r²SCAN+rVV10 predicts that Ba2ScAlS5 [Cmc21] has a spontaneous polarization of 31.3 μC cm⁻², an upper limit of the energy barrier to polarisation reversal of 178 meV per atom, an upper limit on the depth of the polar energy well of 170 meV per atom, an intrinsic coercive field E$_c$ (upper bound) of 91.0 MV/cm and a nonpolar reference energy per atom above the polar state of 170 meV per atom.
r2SCAN gives ZrHfSrBaO$_6$ [P2$_1$, no. 4] a spontaneous polarization of 3.2 μC cm⁻², an upper limit of the energy barrier to polarisation reversal of 0.1 meV per atom, an upper limit on the depth of the polar energy well of 0.1 meV per atom and a nonpolar reference energy per atom above the polar state of 0.1 meV per atom.
r²SCAN+U predicts that Cr$_2$ScBiO$_6$ [R3, no. 146] has a spontaneous polarization of 70.6 μC cm⁻², an upper limit of the energy barrier to polarisation reversal of 57.7 meV per atom, an upper limit on the depth of the polar energy well of 57.7 meV per atom, an intrinsic coercive field E$_c$ (upper bound) of 18.1 MV/cm and a nonpolar reference energy per atom above the polar state of 57.7 meV per atom.
r2SCAN predicts that Zr$_2$La$_2$O$_7$ [Cmc2$_1$, no. 36] has a spontaneous polarization of 14.3 μC cm⁻², an upper limit of the energy barrier to polarisation reversal of 33.6 meV per atom, an upper limit on the depth of the polar energy well of 33.6 meV per atom, an intrinsic coercive field E$_c$ (upper bound) of 39.3 MV/cm and a nonpolar reference energy per atom above the polar state of 33.6 meV per atom.
r²SCAN+U predicts that TiSc$_2$MnO$_6$ [R3, no. 146] has a spontaneous polarization of 108 μC cm⁻², an upper limit of the energy barrier to polarisation reversal of 175 meV per atom, an upper limit on the depth of the polar energy well of 78.6 meV per atom, an intrinsic coercive field E$_c$ (upper bound) of 89.3 MV/cm and a nonpolar reference energy per atom above the polar state of 78.6 meV per atom.
r²SCAN+rVV10 predicts that BeCdTe$_2$ [Pmc2$_1$, no. 26] has a spontaneous polarization of 51.7 μC cm⁻², an upper limit of the energy barrier to polarisation reversal of 247 meV per atom, an upper limit on the depth of the polar energy well of 247 meV per atom, an intrinsic coercive field E$_c$ (upper bound) of 42.8 MV/cm and a nonpolar reference energy per atom above the polar state of 247 meV per atom.
r2SCAN predicts that ZrSrO$_3$ [P4mm, no. 99] has a spontaneous polarization of 30.0 μC cm⁻², an upper limit of the energy barrier to polarisation reversal of 2.2 meV per atom, an upper limit on the depth of the polar energy well of 2.2 meV per atom, an intrinsic coercive field E$_c$ (upper bound) of 1.3 MV/cm and a nonpolar reference energy per atom above the polar state of 2.2 meV per atom.
r2SCAN predicts that ZnCa$_2$O$_3$ [Cmc2$_1$, no. 36] has a spontaneous polarization of 19.9 μC cm⁻², an upper limit of the energy barrier to polarisation reversal of 8.1 meV per atom, an upper limit on the depth of the polar energy well of 8.1 meV per atom, an intrinsic coercive field E$_c$ (upper bound) of 6.9 MV/cm and a nonpolar reference energy per atom above the polar state of 8.1 meV per atom.
r2SCAN predicts that Zn$_2$NBr [Pna2$_1$, no. 33] has a spontaneous polarization of 1.6 μC cm⁻², an upper limit of the energy barrier to polarisation reversal of 0.0 meV per atom, an upper limit on the depth of the polar energy well of 0.0 meV per atom and a nonpolar reference energy per atom above the polar state of 0.0 meV per atom.
r2SCAN gives Ag$_3$PO$_4$ [Pmn2$_1$, no. 31] a spontaneous polarization of 3.8 μC cm⁻², an upper limit of the energy barrier to polarisation reversal of 36.0 meV per atom, an upper limit on the depth of the polar energy well of 36.0 meV per atom and a nonpolar reference energy per atom above the polar state of 36.0 meV per atom.
r2SCAN gives Zn$_4$MgS$_5$ [P3m1, no. 156] a spontaneous polarization of 62.5 μC cm⁻², an upper limit of the energy barrier to polarisation reversal of 154 meV per atom, an upper limit on the depth of the polar energy well of 154 meV per atom, an intrinsic coercive field E$_c$ (upper bound) of 48.0 MV/cm and a nonpolar reference energy per atom above the polar state of 154 meV per atom.
r²SCAN+rVV10 predicts that Mg$_2$TeS [P3m1, no. 156] has a spontaneous polarization of 48.3 μC cm⁻², an upper limit of the energy barrier to polarisation reversal of 125 meV per atom, an upper limit on the depth of the polar energy well of 125 meV per atom, an intrinsic coercive field E$_c$ (upper bound) of 35.9 MV/cm and a nonpolar reference energy per atom above the polar state of 125 meV per atom.